Simulation summary

| Compound | Symmetry | Theory | Result |
|---|---|---|---|
| K2MoO8PYb | Ibca | r²SCAN | sizes of spin moments (with spin-orbit coupling, Yb) 0.87 μB; net spin moment (with spin-orbit coupling) 0.92 μB per formula unit |
| NpO8Pb2Tl | Cmmm | r²SCAN | sizes of spin moments (with spin-orbit coupling, Np) 1.02 μB; net spin moment (with spin-orbit coupling) 1.17 μB per formula unit |
| Fe2Te2Y7 | Imm2 | r²SCAN | sizes of spin moments (with spin-orbit coupling, Fe) 2.58 μB |
| CrPt6Ga | P4/mmm | r²SCAN | sizes of spin moments (with spin-orbit coupling, Cr) 3.12 μB; net spin moment (with spin-orbit coupling) 2.92 μB per formula unit |